First-principles data

| crystal | symmetry | system | theory | remark | result |
|---|---|---|---|---|---|
| β-Si3N4 | - | Os_Si, lowest-energy configuration for each charge state | hybrid DFT (HSE06) | not checked against measurements | V_rel (q = 0) 6.7 Å^3; strain derivative of the formation energy in charge state 0 under tensile biaxial strain in the (001) plane -111 meV/%; dE_f/dε for uniaxial stress ∥ [100] (ε > 0 in tension, q = 0, min. over orientations) -105 meV/%; strain derivative of the defect formation energy for uniaxial stress along [100] (tensile strain positive), charge state 0, maximum over defect orientations 21 meV/% |
| B2 RuAl | Pm-3m, cubic | Pd_Al | DFT (PBEsol) | not checked against measurements | trace of the relaxation volume tensor 2.4 Å^3; formation energy sensitivity to equibiaxial tensile strain in the (001) plane, ∂E_form/∂ε -34 meV/%; strain derivative of the defect formation energy under uniaxial tension along [100] -12 meV/% |
| Si | - | Co_Si, lowest-energy configuration for each charge state | DFT (r2SCAN) | - | relaxation volume in charge state -2 with the Fermi level at the valence band maximum -4.5 Å^3; relaxation volume of the defect with charge -2, electron chemical potential at the CBM 1.2 Å^3; formation energy shift per percent of tensile biaxial (001) strain, q = -2, at EF = EV 34 meV/%; strain sensitivity of the charged-state formation energy at the VBM, q = -2, uniaxial tensile stress along [110], signed per unit tensile strain 16 meV/% |
| ferroelectric orthorhombic HfO2 | - | Si_i, in the lowest-lying minimum on its diffusion path | DFT (PBEsol) | a rival form or path lies close; not checked against measurements | V_rel (q = 0) 12.5 Å^3 |
| Al3Ni | Pnma, orthorhombic | off-center substitutional Cl at the Ni site | DFT (r2SCAN) | - | Ω_rel (supercell size: 192 sites) 17.6 Å^3; d_min(defect–Al) 2.24 Å; distance of the Cl defect atom from the centre of its site 0.99 Å |
| MgO | - | Na_Mg, lowest-energy configuration for each charge state | HSEsol | not checked against measurements | relaxation volume in charge state -1 with the Fermi level at the valence band maximum 5.3 Å^3; relaxation volume of the defect with charge -1, electron chemical potential at the CBM -4.9 Å^3; formation energy shift per percent of tensile biaxial (001) strain, q = -1, at EF = EV -79 meV/%; strain sensitivity of the charged-state formation energy at the VBM, q = -1, uniaxial tensile stress along [110], signed per unit tensile strain -37 meV/% |
| InGaZnO4 | P2/m, monoclinic | Al_Zn–Li_Zn pair, cation-ordered cell, minimum-energy defect configuration for every charge state | DFT (r2SCAN) | not checked against measurements | V_rel (q = 0) -7.9 Å^3; strain derivative of the formation energy in charge state 0 under tensile biaxial strain in the (001) plane 64 meV/%; formation energy change per unit tensile strain under [100] uniaxial stress, defect charge 0 25 meV/% |
| 4H-SiC | - | Be_i, in the lowest-lying minimum on its diffusion path | hybrid DFT (HSE06) | not checked against measurements | relaxation volume in charge state +2 with the Fermi level at the valence band maximum 2.8 Å^3; relaxation volume of the defect with charge +2, electron chemical potential at the CBM 3.6 Å^3 |
| c-In2O3 | - | C_O–C_O pair, lowest-energy configuration for each charge state | DFT (r2SCAN) | not checked against measurements | relaxation volume in charge state +2 with the Fermi level at the valence band maximum 10.4 Å^3; relaxation volume of the defect with charge +2, electron chemical potential at the CBM 21.2 Å^3; lower bound over defect orientations of the formation energy change per unit tensile biaxial strain in the (001) plane, charge +2, Fermi level at VBM -193 meV/%; largest (most positive) strain derivative of the formation energy among defect orientations, (001) biaxial tension, charge state +2, Fermi level at the valence band maximum 1 meV/%; lowest slope of formation energy vs. tensile strain among defect orientations, uniaxial stress along [110], charge +2, Fermi level at the valence band maximum -66 meV/%; max. dE_f/dε over orientations (uniaxial stress ∥ [110], tensile ε > 0, q = +2, EF = E_VBM) 31 meV/% |
| cubic diamond (C) | - | Zn_i, in the lowest-lying minimum on its diffusion path | hybrid DFT (HSE06) | the same calculation in r2SCAN missed its lab check | relaxation volume in charge state +2 with the Fermi level at the valence band maximum 15.8 Å^3; relaxation volume of the defect with charge +2, electron chemical potential at the CBM 17.5 Å^3 |
| alpha-Al2O3 | - | H_i–O_i pair, lowest-energy configuration for each charge state | hybrid DFT (HSE06) | not checked against measurements | relaxation volume in charge state -1 with the Fermi level at the valence band maximum 12.6 Å^3; relaxation volume of the defect with charge -1, electron chemical potential at the CBM 4.4 Å^3; formation energy shift per percent of tensile biaxial (001) strain, q = -1, at EF = EV -345 meV/%; lowest slope of formation energy vs. tensile strain among defect orientations, uniaxial stress along [100], charge -1, Fermi level at the valence band maximum -213 meV/%; max. dE_f/dε over orientations (uniaxial stress ∥ [100], tensile ε > 0, q = -1, EF = E_VBM) -75 meV/% |
| CoSi | P213 | Si on Co's site | DFT (r2SCAN) | - | Ω_rel (supercell size: 216 sites) 5.3 Å^3; d_min(defect–Si) 2.43 Å; Q_Bader(Si), defect atom 0.26 e |
| wurtzite AlN | P63mc | W on Al's site, in its lowest form at each charge | DD-r2SCAN | not checked against measurements | relaxation volume in charge state +3 with the Fermi level at the valence band maximum 6.9 Å^3; relaxation volume of the defect with charge +3, electron chemical potential at the CBM 28.0 Å^3; formation energy shift per percent of tensile biaxial (001) strain, q = +3, at EF = EV 106 meV/%; strain sensitivity of the charged-state formation energy at the VBM, q = +3, uniaxial tensile stress along [100], signed per unit tensile strain 38 meV/% |
| wurtzite ZnO | P63mc | N on O's site next to a vacancy of Zn, in its lowest form at each charge | hybrid DFT (HSE06) | not checked against measurements | relaxation volume in charge state -2 with the Fermi level at the valence band maximum 3.6 Å^3; relaxation volume of the defect with charge -2, electron chemical potential at the CBM -1.6 Å^3; formation energy shift per percent of tensile biaxial (001) strain, q = -2, at EF = EV -19 meV/%; lowest slope of formation energy vs. tensile strain among defect orientations, uniaxial stress along [100], charge -2, Fermi level at the valence band maximum -19 meV/%; max. dE_f/dε over orientations (uniaxial stress ∥ [100], tensile ε > 0, q = -2, EF = E_VBM) 1 meV/% |
| NiSi | Pnma | F trapped at a vacancy of Ni, F next to 2 Si | DFT (r2SCAN) | rough, from a coarse k-mesh | trace of the relaxation volume tensor 4.5 Å^3 |
| m-ZrO2 | - | N_O–v_O pair, lowest-energy configuration for each charge state | DFT (r2SCAN) | not checked against measurements | V_rel (q = 0) 1.0 Å^3 |
| β-Ga2O3 | - | Al_Ga, lowest-energy configuration for each charge state | hybrid DFT (HSE06) | not checked against measurements | V_rel (q = 0) -3.5 Å^3; strain derivative of the formation energy in charge state 0 under tensile biaxial strain in the (001) plane 59 meV/%; formation energy change per unit tensile strain under [100] uniaxial stress, defect charge 0 12 meV/% |
| TiN | - | O_N–v_N pair, in the lowest-lying minimum on its diffusion path | DFT (PBEsol) | a rival form or path lies close; not checked against measurements | trace of the relaxation volume tensor 0.3 Å^3 |
| CuAu-I ordered In0.5Ga0.5As | P-4m2, tetragonal | Ga_As, chemically ordered alloy, most stable configuration at every charge state | DD-r2SCAN | not checked against measurements | V_rel (q = 0) 1.2 Å^3; strain derivative of the formation energy in charge state 0 under tensile biaxial strain in the (001) plane 83 meV/%; formation energy change per unit tensile strain under uniaxial stress along [100] (tetragonal axes), lowest value over orientations, q = 0 -43 meV/%; strain coefficient of the formation energy (tension positive) for uniaxial loading along [100] of the tetragonal cell with free lateral relaxation, most positive over orientations, charge 0 125 meV/% |
| Mo3Al | Pm-3n, cubic | C_i | DFT (r2SCAN) | - | Ω_rel (supercell size: 216 sites) 9.9 Å^3; d_min(defect–Mo) 1.89 Å |
| zinc-blende Si0.5Ge0.5 | - | Mn_i, ordered alloy, at the energy minimum of the migration path | hybrid DFT (HSE06) | not checked against measurements | relaxation volume in charge state +1 with the Fermi level at the valence band maximum 9.5 Å^3; relaxation volume of the defect with charge +1, electron chemical potential at the CBM 6.7 Å^3 |
| Ti2CN | I41/amd | Ti migration by the vacancy mechanism, an ordered alloy, self-diffusion | DFT (r2SCAN) | - | defect relaxation volume in the ground state -1.8 Å^3; defect relaxation volume in the saddle-point configuration 4.4 Å^3 |
| rhombohedral LaAlO3 | - | H_i, in the lowest-lying minimum on its diffusion path | hybrid DFT (HSE06) | rough, as the host's stress is far from linear; a rival form or path lies close; not checked against measurements | relaxation volume in charge state +1 with the Fermi level at the valence band maximum 4.1 Å^3; relaxation volume of the defect with charge +1, electron chemical potential at the CBM 2.7 Å^3 |
| zinc-blende GaP | F-43m | O on P's site next to Si on Ga's site, in its lowest form at each charge | hybrid DFT (HSE06) | not checked against measurements | V_rel (q = 0) -17.5 Å^3; biaxial strain coefficient of the defect formation energy ((001) plane, tensile positive), lowest value over all orientations, charge state 0 19 meV/%; upper bound over defect orientations of the formation energy change per unit tensile biaxial strain in the (001) plane, defect charge 0 291 meV/%; dE_f/dε for uniaxial stress ∥ [110] (ε > 0 in tension, q = 0, min. over orientations) -12 meV/%; strain derivative of the defect formation energy for uniaxial stress along [110] (tensile strain positive), charge state 0, maximum over defect orientations 163 meV/% |